Computed values

V_Ga near the HfO₂/GaAs(110) interface, GaAs side of interface 2, 3.3 Å in, lower GaAs (110) face against HfO₂, 4 As first neighbours by DFT-HSE06 (remark: one site in one model; a metastable level; a broken-symmetry spin state; this method missed its lab check) → trap energy ET − EV for the 0/-1 transition, with respect to the GaAs valence band 0.14 eV, EC − Et (0/-1, GaAs) 1.11 eV, (0/-1) charge transition level above the VBM of amorphous HfO₂ 3.28 eV, separation between the amorphous HfO₂ conduction-band edge and the 0/-1 trap level, EC − Et 2.28 eV, trap energy ET − EV for the -1/-2 transition, with respect to the GaAs valence band 0.33 eV, EC − Et (-1/-2, GaAs) 0.92 eV
Ga dangling bond (backed by two As and one O) with Si in place of the Ga near the interface of Al2O3 on Ga-terminated GaAs(001), GaAs side, 0.7 Å from interface 1, i.e. the upper (001) face of GaAs with cation termination meeting Al₂O₃ by DFT-HSE06 (remark: one site in one model; the defect moves or rebonds away from this site; this method missed its lab check) → trap energy ET − EV for the +2/+1 transition, with respect to the GaAs valence band 0.24 eV